Computed values

With PBEsol, we obtain for orthorhombic GdLuCo$_{2}$Si$_{2}$ in Imma a bulk modulus B of 105 GPa.

Calculations on tetragonal MgCd$_{2}$Hg$_{2}$Se$_{5}$ in I-4m2 with MACE-MPA-0 (machine-learned potential) yield a bulk modulus B of 39 GPa.

Calculations on Cr2Ni3Pt3 in Fmmm with PBEsol yield a bulk modulus B of 239 GPa.

With PBEsol, we obtain for trigonal MgP$_{2}$O$_{6}$ in P-31m a bulk modulus B of 178 GPa.

With SevenNet-l3i5 (machine-learned potential), we obtain for TiCu2Si in P4/mmm a bulk modulus B of 123 GPa.

Calculations on GeSi11 in P-4m2 with PBEsol yield a bulk modulus B of 92 GPa.

Calculations on cubic FeCo$_{2}$Pb in Fm-3m with PET-OMat-S (machine-learned potential) yield a bulk modulus B of 136 GPa.

With PET-OMAD-S (machine-learned potential), we obtain for TiCuAl in Immm a bulk modulus B of 118 GPa.

Calculations on orthorhombic Hf$_{3}$MoIr$_{2}$ in Cmmm with PET-MAD-S 1.6 (machine-learned potential) yield a bulk modulus B of 181 GPa.

Calculations on HfPt2Zn in P4/mmm with PET-MAD-S 1.6 (machine-learned potential) yield a bulk modulus B of 182 GPa.

Calculations on NiAgGaAl in F-43m with GAM yield a bulk modulus B of 116 GPa.

With PBEsol, we obtain for La4Cu2O in I4/mmm a bulk modulus B of 67 GPa.

With PET-OMAD-S (machine-learned potential), we obtain for orthorhombic TiRu$_{2}$PtAl$_{2}$ in Cmmm a bulk modulus B of 204 GPa.

With PET-MAD-S 1.6 (machine-learned potential), we obtain for orthorhombic IrB$_{2}$ in Pmmn a bulk modulus B of 248 GPa.

Calculations on Zr3ScIn2Al2 in I4mm with PBEsol yield a bulk modulus B of 99 GPa.

Calculations on tetragonal MnCoGa in I4mm with PBEsol yield a bulk modulus B of 112 GPa.

With PET-MAD-S 1.6 (machine-learned potential), we obtain for Mg4CdS5 in R3m a bulk modulus B of 58 GPa.

With PBEsol, we obtain for Sc2In2AlN5 in R-3m a bulk modulus B of 206 GPa.

With r²SCAN, we obtain for wurtzite BP a bulk modulus B of 171 GPa. Measurements on BP (zincblende, F-43m) find a bulk modulus of 170 GPa.

With PBEsol, we obtain for tetragonal TiVW in P4/nmm a bulk modulus B of 181 GPa.

Calculations on cubic IrPtCuAl in F-43m with MACE-MPA-0 (machine-learned potential) yield a bulk modulus B of 223 GPa.

Calculations on tetragonal Co$_{2}$WSi$_{3}$ in P-4m2 with PBEsol yield a bulk modulus B of 216 GPa.

With PET-OMAD-S (machine-learned potential), we obtain for SnPb5Si2 in I-4 a bulk modulus B of 37 GPa.

Calculations on MgHf2C in R3m with MACE-MPA-0 (machine-learned potential) yield a bulk modulus B of 82 GPa.

With PET-MAD-S 1.6+D3(BJ) (machine-learned potential), we obtain for trigonal RbAu$_{3}$Te$_{2}$ in P-3m1 a bulk modulus B of 17 GPa.

With PBEsol, we obtain for rhombohedral AgGeP in R3m a bulk modulus B of 66 GPa.

With PET-OMAD-S (machine-learned potential), we obtain for monoclinic NaCu$_{2}$PSeS$_{3}$ in Cm a bulk modulus B of 58 GPa.

With PBEsol, we obtain for rock-salt SrSe in Fm-3m a bulk modulus B of 45 GPa. In experiments on SrSe (Fm-3m), the bulk modulus is 43 GPa (NaCl type, mean cation polyhedral modulus, equals crystal's by symmetry).

Calculations on cubic NbRh$_{2}$ in Fd-3m with MACE-MPA-0 (machine-learned potential) yield a bulk modulus B of 209 GPa.

With Stillinger-Weber (force field), we obtain for Cd2Zn2STe3 in Amm2 a bulk modulus B of 57 GPa.

Calculations on monoclinic KAgAlF$_{6}$ in C2 with SevenNet-l3i5 (machine-learned potential) (remark: doubtful) yield a bulk modulus B of 31 GPa.

Calculations on Pt5Cd in P4/mmm with PBEsol yield a bulk modulus B of 240 GPa.